| compound | symmetry | method | result |
|---|---|---|---|
| Sr3In2 | C2/c | r2SCAN | interband ε2 (3 eV) 5.6; interband ε2 (5 eV) 4.5 |
| Ra2CaReO6 | Fm-3m | r2SCAN | interband ε2 (0.5 eV) 2.1; interband ε2 (0.75 eV) 0.26; interband ε2 (1 eV) 0.02; interband ε2 (1.25 eV) 0.00; interband ε2 (1.5 eV) 0.00; interband ε2 (2 eV) 0.00 |